r2SCAN meta-GGA run on BeTiSi2 in P4/nmm finished: atomic volume = 12.7 Å³/atom
optB86b-vdW run on TlLiF4 in I41/a finished: crystallographic density D_x = 6.60 g/cc, formation energy ΔE_cp relative to the most competing phases = -36 meV per atom